- monoclinic AuRb6I3Cl2 (C2/m): r2SCAN+rVV10 number of 3p electrons per chlorine atom in filled states 5.8, centroid of the occupied Cl 3p PDOS (E_VBM = 0) -1.76 eV